Calculated properties

With r2SCAN, we obtain for H interstitial migration in C54-TiSi2 (path: the lowest for long-range travel along one line) (remark: a rival form or path lies close; not checked against measurements) a ΔV_m (> 0 if the migration barrier rises under compression) of 1.0 Å^3, a biaxial strain sensitivity of the activation energy for migration, (001) plane, tension positive of -32 meV/% and a dE_m/dε (uniaxial stress ∥ [100], tensile ε > 0) of -25 meV/%. Calculations on P migration by the interstitial mechanism in alpha-quartz SiO2 (P3221) (path: the lowest for long-range travel along one line, charge -1) with r2SCAN (remark: a rival form or path lies close; not checked against measurements) yield a ΔV_m (> 0 if the migration barrier rises under compression) of -17.4 Å^3, a biaxial strain sensitivity of the activation energy for migration, (001) plane, tension positive of 81 meV/%, a minimum strain derivative of the migration barrier over orientations, uniaxial stress along [100] (tensile strain positive) of 25 meV/% and a (∂E_m/∂ε)_max over orientations, uniaxial stress along [100], tension positive of 43 meV/%.